Calculated properties

Task: estimate the r²SCAN ΔSCF on r²SCAN+rVV10 geometries result for an N atom (in a molecule with no bond to the surface; bonded to 2 C and Si) of intact adsorbed SiH2(NEt2)2 on a-SiO2 (4.1 OH/nm²) (θ = 0.69 nm⁻²) (remark: its lab check passed, but had no case like this; one small patch, and a learned potential made the glass; the surface is metastable, as it has a lower form).
Answer: binding energy E_b of the nitrogen 1s level with respect to the vacuum level of the surface without adsorbates (calibrated to one measured line) 403.51 eV